When Zn on Ga's site in α-Ga2O3 (R-3c) (charge +1, 2 unpaired electrons) is calculated with r2SCAN + T-matrix (remark: not checked against measurements; the defect's scattering is probably a little low; a charged defect's resonance can depend on the cell's size; leaves out scattering by the defect's spin or reorientation; the change in the bonds probably reaches beyond the atoms calculated; sensitive to a small gap between the defect's levels), the lowest phonon resonance frequency (sharp or broad resonance) in the scattering phase shifts is 4.2 THz.
We ran r2SCAN + T-matrix on a substitutional iodine impurity at the carbon site in 4H-SiC (P6₃mc, #186) (4H, hexagonal C site, charge state +3) (remark: not checked against measurements; the defect's scattering is probably a little low; a charged defect's resonance can depend on the cell's size) and found that its lowest phonon resonance frequency (sharp or broad resonance) in the scattering phase shifts is 4.1 THz.
We ran r2SCAN + T-matrix on a chlorine interstitial in cubic BN (net charge +1 e) (remark: not checked against measurements; the defect's scattering is probably a little low; a charged defect's resonance can depend on the cell's size; rough, as a distortion around the defect is nearly unstable) and found that its lowest phonon resonance frequency (sharp or broad resonance) in the scattering phase shifts is 2.7 THz.
We ran r2SCAN + T-matrix on a substitutional phosphorus impurity at the oxygen site in rutile SnO₂ (P4₂/mnm, #136) (net charge +5, off-centre P in the optimised geometry, akin to an interstitial with an adjacent vacancy) (remark: not checked against measurements; the defect's scattering is probably a little low; a charged defect's resonance can depend on the cell's size; its structure depends on the supercell's size) and found that its lowest phonon resonance frequency (sharp or broad resonance) in the scattering phase shifts is 2.0 THz.